DFT results

r2SCAN+rVV10 with HSE06 band edges gives tetragonal hafnium oxide (100) deposited on tetragonal zirconia(100), lattice match 3 a valence band offset ΔEv (positive if lower in ZrO2) of 0.172 eV and a conduction band offset ΔEc (positive if lower in ZrO2) of 0.784 eV.

r2SCAN+rVV10 gives a film of orthorhombic calcium titanate (001) on fluorite thorium dioxide (110) a work of separation W_sep of 1.30 J m⁻², a shortest distance across the interface of 2.34 Å and an interfacial dipole energy of 0.347 eV.

r2SCAN+rVV10 gives PbSb2Te4 in bilayer form (remark: this method failed a lab check: work of separation) an ideal work of separation of 0.319 J m⁻².

r2SCAN+rVV10 predicts that a film of tetragonal bismuth oxybromide (001) on orthorhombic antimony trisulfide (101), lattice match 2 has a work of separation W_sep of 0.200 J m⁻², a shortest distance across the interface of 3.54 Å and an interfacial dipole energy of 0.341 eV.

r2SCAN+rVV10 predicts that a film of 4H-CdBr2(0001) [4H polytype] on cubic zirconia(111) has a work of separation W_sep of 0.238 J m⁻², a shortest distance across the interface of 3.20 Å and an interfacial dipole energy of -0.120 eV.

r2SCAN+rVV10 with HSE06 band edges gives rhombohedral copper aluminum oxide (01-12) deposited on cubic cadmium telluride (100) a valence band offset ΔEv (positive if lower in CdTe) of -1.11 eV and a conduction band offset ΔEc (positive if lower in CdTe) of 1.10 eV.

r2SCAN+rVV10 with HSE06 band edges gives cubic iridium(100) on cubic sodium chloride (100) (remark: this method failed a lab check: a barrier's change between two metals on one substrate) an Ec − EF at the interface of 2.34 eV and an EF − Ev at the interface of 4.35 eV.

r²SCAN gives Au on amorphous SiO2 (remark: a learned potential made the glass) an eWF of 4.90 eV, a Φm,vac (separated metal slab) of 5.15 eV and an unrelaxed W_sep of 0.06 J m⁻².

r2SCAN+rVV10 with HSE06 band edges gives cubic germanium(110) deposited on monoclinic copper germanium selenide (010) a valence band offset ΔEv (positive if lower in Cu2GeSe3) of 0.379 eV and a conduction band offset ΔEc (positive if lower in Cu2GeSe3) of 0.566 eV.

r2SCAN+rVV10 with HSE06 band edges gives hexagonal tungsten diselenide (0001) deposited on trigonal lanthanum oxide (0001) a valence band offset ΔEv (positive if lower in La2O3) of 1.09 eV and a conduction band offset ΔEc (positive if lower in La2O3) of -2.77 eV.

r2SCAN+rVV10 with HSE06 band edges predicts that monoclinic yttrium tantalate (001) deposited on tetragonal hafnium oxide (100) has a valence band offset ΔEv (positive if lower in HfO2) of -0.851 eV and a conduction band offset ΔEc (positive if lower in HfO2) of -1.52 eV.

r2SCAN+rVV10 gives Fm-3m MgO(100) on P63/mmc LaSeF(10-10) a work of separation W_sep of 0.533 J m⁻², a shortest distance across the interface of 1.97 Å and an interfacial dipole energy of -0.497 eV.

r2SCAN+rVV10 predicts that a film of hexagonal cobalt(10-11) on rhombohedral Ba3As2O8(01-12) (remark: this method failed a lab check: work of separation) has a work of separation W_sep of 0.846 J m⁻².

PBEsol predicts that Hf2Ti3ZnB8 (R-3m) has an incompressibility of 204 GPa.

a dielectric-dependent hybrid + spin-orbit coupling predicts that the lead metagermanate–sodium antimonate heterointerface, strained to LaAl0.5Ga0.5O3 (001) (remark: this method failed a lab check: barrier for electrons) has a conduction band offset ΔEc (positive if lower in PbGeO3) of 1.14 eV.

r2SCAN+rVV10 predicts that Fm-3m Rh(111) on R-3c Al2O3(0001), fit 3 has a shortest distance across the interface of 2.44 Å and an interfacial dipole energy of 0.336 eV.

r2SCAN+rVV10 with HSE06 band edges predicts that hexagonal ruthenium(10-11) on hexagonal aluminum nitride (11-20) (remark: this method failed a lab check: a barrier's change between two metals on one substrate) has an Ec − EF at the interface of 2.96 eV and an EF − Ev at the interface of 2.68 eV.

r2SCAN+rVV10 predicts that Im-3m Cs(110) on I41md NbAs(101) has a work of separation W_sep of 1.25 J m⁻², a shortest distance across the interface of 3.27 Å and a junction contact potential of -3.20 eV.

r2SCAN+rVV10 gives P63/mmc Mg(0001) on Pnnm NiSb2(110) a work of separation W_sep of 1.71 J m⁻², a shortest distance across the interface of 2.64 Å and a junction contact potential of -0.884 eV.

r²SCAN predicts that Ti2Ni8IrPtAl4 (Cmm2) has an incompressibility of 197 GPa.

r2SCAN+rVV10 predicts that P42/mnm MoO2(001) on P42/nmc HfO2(001) has a shortest distance across the interface of 2.04 Å and an interfacial dipole energy of -1.19 eV.

r2SCAN+rVV10 predicts that Fm-3m Co(100) on Pmc21 AlGaN2(010) [wurtzite (10-10)] has a shortest distance across the interface of 2.03 Å and an interfacial dipole energy of -0.0264 eV.

r2SCAN with HSE06 band edges gives an Y3Si5 contact on germanium(111) an Ec − EF at the interface of 0.108 eV and an EF − Ev at the interface of 0.545 eV.

a dielectric-dependent hybrid + spin-orbit coupling predicts that the potassium niobate–Ba0.5Ca0.5TiO3 heterointerface, strained to KNbO3 (001) has a valence band offset ΔEv (positive if lower in Ba0.5Ca0.5TiO3) of -0.110 eV, a calculated band gap of KNbO3 of 2.89 eV and a calculated band gap of Ba0.5Ca0.5TiO3 of 3.29 eV.

r2SCAN+rVV10 predicts that a film of orthorhombic BaPd(010) on cubic HfW2(111), lattice match 2 has a work of separation W_sep of 2.46 J m⁻², a shortest distance across the interface of 2.71 Å and a junction contact potential of -2.96 eV.

r2SCAN+rVV10 gives P21/m HfS3(001) on Fm-3m RbH(110) a work of separation W_sep of 0.235 J m⁻², a shortest distance across the interface of 3.29 Å and an interfacial dipole energy of 1.29 eV.

r2SCAN+rVV10 gives a film of tetragonal MnIr(112) on rhombohedral lanthanum aluminate (11-20) (remark: this method failed a lab check: work of separation) a work of separation W_sep of 2.01 J m⁻².

HSE06 + spin-orbit coupling gives the In0.3125Ga0.6875As0.8125Sb0.1875–Al0.5625Ga0.4375As0.4375Sb0.5625 heterointerface, strained to InP (001) a conduction band offset ΔEc (positive if lower in In0.3125Ga0.6875As0.8125Sb0.1875) of 0.945 eV, a valence band offset ΔEv (positive if lower in Al0.5625Ga0.4375As0.4375Sb0.5625) of -0.00918 eV, a calculated band gap of In0.3125Ga0.6875As0.8125Sb0.1875 of 0.513 eV and a calculated band gap of Al0.5625Ga0.4375As0.4375Sb0.5625 of 1.45 eV.

r2SCAN+rVV10 with HSE06 band edges gives tetragonal lanthanum copper oxyselenide (100) deposited on delafossite cuprous chromite (1-102) a valence band offset ΔEv (positive if lower in CuCrO2) of 0.803 eV and a conduction band offset ΔEc (positive if lower in CuCrO2) of 0.167 eV.

r2SCAN+rVV10 predicts that Re(0001) on N-ended MoN(11−20) (δ-MoN structure) has a work of separation W_sep of 3.56 J m⁻², a metal–substrate work of adhesion Wa (not exceeding 2σ_metal) of 3.56 J m⁻², a Young's contact angle of 83.7 ° and an interfacial separation of 1.05 Å.

r2SCAN+rVV10 gives P21/c La2SiO5(100) on P21/c LaVO4(001) a work of separation W_sep of 0.980 J m⁻², a shortest distance across the interface of 2.36 Å and an interfacial dipole energy of -1.13 eV.

r2SCAN with HSE06 band edges predicts that a Gd3Si5 contact on InAlP2(001) (remark: this method failed a lab check: a barrier's change between two contacts on one III–V crystal; this method failed a lab check: a barrier's change between two nitrides or other such compounds on Si or Ge; 4f levels left out) has an Ec − EF at the interface of 1.04 eV and an EF − Ev at the interface of 1.19 eV.